First-principles data

SiMe3Cl adsorbed on α-cristobalite SiO2(101) with 4.9 OCH3 per nm², not dissociated, surface concentration 0.61E14 cm-2 | r2SCAN+rVV10 (remark: distant slab atoms move, so it may depend on the cell's size) | minimum nonbonded H(ads)···O(surf) distance: 2.49 Å | largest change in Si-Cl bond length on adsorption: 0.013 Å